DFT results

| Crystal | Space group | Theory | Result | experimental value |
|---|---|---|---|---|
| cubic BeIr₂Se₄ | Fd-3m | r2SCAN meta-GGA | density 8.75 g/cm³; energy above competing phases 99 meV/atom; cohesive energy 4.46 eV/atom | - |
| rhombohedral Ti₅Cd₄C₃ | R-3m | r2SCAN meta-GGA | density 6.66 g/cm³; energy above competing phases -19 meV/atom; cohesive energy 4.85 eV/atom; states at Fermi level 0.36 per eV per atom | - |
| cubic Be₆Si₅O₁₂ | I-43m | r2SCAN meta-GGA | density 2.83 g/cm³; energy above competing phases 50 meV/atom; cohesive energy 6.19 eV/atom | - |
| orthorhombic MgCoB₄ | Cmmm | r2SCAN meta-GGA | density 4.17 g/cm³; energy above competing phases 8 meV/atom; cohesive energy 5.42 eV/atom; states at Fermi level 0.13 per eV per atom | - |
| rhombohedral Ti₆CrFe₁₄AlSi₆ | R-3 | r2SCAN meta-GGA | density 6.95 g/cm³; energy above competing phases 41 meV/atom; cohesive energy 5.02 eV/atom | - |
| orthorhombic HfGaSb | Fdd2 | r²SCAN+rVV10 | density 10.34 g/cm³; energy above competing phases 86 meV/atom; cohesive energy 4.63 eV/atom; states at Fermi level 0.30 per eV per atom | - |
| orthorhombic Re₄Os₂Ir | Cmcm | r²SCANh | density 21.95 g/cm³; energy above competing phases 12 meV/atom | - |
| cubic AgBiSe₂ | Fd-3m | r²SCAN+rVV10 | density 8.07 g/cm³; energy above competing phases -7 meV/atom; cohesive energy 3.11 eV/atom | AgBiSe2 (room-temperature phase, hexagonal, P-3m1): density 7.94 g/cm³ (298 K, X-ray) |
| monoclinic BiZn(OH)Te₂·5H₂O | Cm | optB86b-vdW | density 3.70 g/cm³; energy above competing phases 37 meV/atom | - |
| tetragonal Pd₂SeI₂ | I4₁/amd | r2SCAN meta-GGA | density 5.21 g/cm³; cohesive energy 2.95 eV/atom | - |
| CrTaO4 | P2/m | r²SCAN+U | density 6.94 g/cm³; energy above competing phases 103 meV/atom | - |
| Ag8Zn3Si2 | I-43m | r2SCAN meta-GGA | density 8.71 g/cm³; energy above competing phases 152 meV/atom; cohesive energy 2.70 eV/atom; states at Fermi level 0.30 per eV per atom | - |
| rhombohedral CaNb₂CN₂ | R-3m | r2SCAN meta-GGA | density 6.26 g/cm³; energy above competing phases 70 meV/atom; cohesive energy 6.45 eV/atom; states at Fermi level 0.19 per eV per atom | - |
| NaIrB | P4/nmm | r2SCAN meta-GGA | density 8.15 g/cm³; cohesive energy 5.06 eV/atom; states at Fermi level 0.17 per eV per atom | - |
| tetragonal K₂BaNiO₃ | P4/mmm | r²SCAN+U | density 3.85 g/cm³; energy above competing phases 28 meV/atom | - |
| jacutingaite (HgPt₂Se₃) | - | r²SCAN+rVV10 | density 10.92 g/cm³; energy above competing phases -54 meV/atom; cohesive energy 3.94 eV/atom; states at Fermi level 0.11 per eV per atom | density 10.9 g/cm³ (jacutingaite, synthetic) |